crystal & space group & case & functional & remark & result & measured \\
\hline
CsInCuSe$_2$ & Cmme, #67 & - & MACE-MPA-0 (machine-learned potential) & doubtful: it relaxed to a cell whose proportions differ from the given one's by over 8% & lowest optical phonon at the zone centre (negative if imaginary) -40.90 cm⁻¹ & - \\
SrAuGe$_3$ & I4mm, #107 & - & PET-OMAD-S (machine-learned potential) & - & lowest optical phonon at the zone centre (negative if imaginary) 63.47 cm⁻¹ & - \\
TiTaMo$_4$ & Cmmm, #65 & - & EAM (force field) & - & lowest optical phonon at the zone centre (negative if imaginary) 119.3 cm⁻¹ & - \\
Ga2O3 & Pbca & - & PBEsol & - & lowest optical phonon at the zone centre (negative if imaginary) 86.88 cm⁻¹; mean electronic relative permittivity 4.570; long-wavelength refractive index (mean over directions) 2.138 & Ga2O3 (C2/m): refractive index = 1.88 (single crystal, at 980 nm, higher of two values); Ga2O3 (β, C2/m): electronic permittivity = 3.6 \\
Na4HgP2 & R-3m & -0.75% uniaxial strain along [0001] & PBEsol & - & lowest optical phonon at the zone centre (negative if imaginary) 40.16 cm⁻¹ & - \\
In2GaAl2N5 & I-4m2 & - & PET-OMAD-S (machine-learned potential) & - & lowest optical phonon at the zone centre (negative if imaginary) 83.57 cm⁻¹ & - \\
Sn2PbCdS4 & Cmmm & - & PET-OMat-S (machine-learned potential) & - & lowest optical phonon at the zone centre (negative if imaginary) -64.88 cm⁻¹ & - \\
CaTiCl$_5$ & C2/c, #15 & - & PBEsol & - & lowest optical phonon at the zone centre (negative if imaginary) -32.72 cm⁻¹ & - \\
La$_2$W & I4/mmm, #139 & - & PBEsol & - & lowest optical phonon at the zone centre (negative if imaginary) -66.42 cm⁻¹ & - \\
PbGeSi & P$\bar{3}$m1, #164 & - & SevenNet-l3i5 (machine-learned potential) & - & lowest optical phonon at the zone centre (negative if imaginary) 13.75 cm⁻¹ & - \\
Si2AsP & Amm2 & - & PET-MAD-S 1.6 (machine-learned potential) & - & lowest optical phonon at the zone centre (negative if imaginary) 75.28 cm⁻¹ & - \\
Hg$_3$Zn$_3$Se$_5$Te & P3m1, #156 & - & r2SCAN & - & lowest optical phonon at the zone centre (negative if imaginary) 15.30 cm⁻¹ & - \\
ZrPo & P6$_3$/mmc, #194 & +1.5% uniaxial strain along [1-100], other dimensions held & HSE06 & - & lowest optical phonon at the zone centre (negative if imaginary) 93.62 cm⁻¹ & - \\
WZn12 & Im-3 & - & PBEsol & - & lowest optical phonon at the zone centre (negative if imaginary) 39.63 cm⁻¹ & - \\
SnGe$_6$S$_2$Se$_5$ & C2/m, #12 & - & PET-MAD-S 1.6 (machine-learned potential) & - & lowest optical phonon at the zone centre (negative if imaginary) -103.5 cm⁻¹ & - \\
C$_{18}$H$_4$Cl$_4$As$_4$S$_4$ & P$\bar{1}$, #2 & at 1 GPa & r²SCAN+D3(BJ) & - & lowest optical phonon at the zone centre (negative if imaginary) 38.25 cm⁻¹ & - \\
Au$_7$Mn$_2$ & P$\bar{3}$1m, #162 & - & SevenNet-l3i5 (machine-learned potential) & not the ground state & lowest optical phonon at the zone centre (negative if imaginary) 24.87 cm⁻¹ & - \\
Li$_4$Sn$_2$S$_5$O & Cm, #8 & - & PBEsol & - & lowest optical phonon at the zone centre (negative if imaginary) 52.03 cm⁻¹ & - \\
RhCuZn4 & C2/m & - & PBEsol & - & lowest optical phonon at the zone centre (negative if imaginary) 106.9 cm⁻¹ & - \\
Co4AgRu5 & P4/mmm & - & r2SCAN & doubtful & lowest optical phonon at the zone centre (negative if imaginary) 59.07 cm⁻¹ & - \\
Au4Ge & I4/m & - & PET-OMAD-S (machine-learned potential) & - & lowest optical phonon at the zone centre (negative if imaginary) 55.48 cm⁻¹ & - \\
ZnSi$_5$ & Cmmm, #65 & - & PBEsol & - & lowest optical phonon at the zone centre (negative if imaginary) -102.1 cm⁻¹ & - \\
Pb$_2$CdO$_3$ & I4/mmm, #139 & - & PBEsol & - & lowest optical phonon at the zone centre (negative if imaginary) -90.77 cm⁻¹ & - \\
ZrV$_2$C & Cmcm, #63 & - & PET-OMat-S (machine-learned potential) & - & lowest optical phonon at the zone centre (negative if imaginary) 149.1 cm⁻¹ & - \\
CoRu2Pd & P4/mmm & - & MACE-MPA-0 (machine-learned potential) & - & lowest optical phonon at the zone centre (negative if imaginary) 119.8 cm⁻¹ & - \\
InGaAs2 & P3m1 & - & PET-OMat-S (machine-learned potential) & - & lowest optical phonon at the zone centre (negative if imaginary) 43.64 cm⁻¹ & - \\
LaNiO$_6$Cl & P312, #149 & - & CHGNet 0.3.0 (machine-learned potential) & not the ground state & lowest optical phonon at the zone centre (negative if imaginary) 86.40 cm⁻¹ & - \\
MgZrHg & P4/nmm & - & PET-MAD-S 1.6 (machine-learned potential) & doubtful: it relaxed to a cell whose proportions differ from the given one's by over 8% & lowest optical phonon at the zone centre (negative if imaginary) 52.95 cm⁻¹ & - \\
LaPdPb$_2$ & Cmcm, #63 & - & HSE06 & - & lowest optical phonon at the zone centre (negative if imaginary) -37.31 cm⁻¹ & - \\
CdRuNi$_2$C & P4/mmm, #123 & - & HSE06 & - & lowest optical phonon at the zone centre (negative if imaginary) 113.5 cm⁻¹ & - \\
ordered Si$_{0.5}$Ge$_{0.375}$Sn$_{0.125}$ & Pmm2, #25 & - & PBEsol & - & lowest optical phonon at the zone centre (negative if imaginary) 66.01 cm⁻¹ & - \\
half-Heusler MgCuSb & F$\bar{4}$3m, #216 & +1.5% biaxial strain in the (001) plane & PBEsol & - & lowest optical phonon at the zone centre (negative if imaginary) 157.8 cm⁻¹ & - \\